Simulation summary

With DFT-LDA, we obtain for Cd4Mg3ZnS2Te6 (Cm) (remark: doubtful: it includes the strain energy of another functional's geometry) a mixing energy relative to Cd2Zn2STe3 and Cd2Mg2STe3 in the P3m1 structure of -19.26 meV/atom.